{"compound": "CaMn4Ge6", "space_group": "I-42m", "system": "(001) surface, 8.7 Å film", "method": "HSEsol", "D(E) averaged from about 0.2 eV below to about 0.2 eV above E_F [states/eV per atom]": 0.383, "electron spin polarization in an energy window around E_F [%]": -33.59, "highest spin magnetic moment among all atomic sites [Bohr magnetons]": 3.498}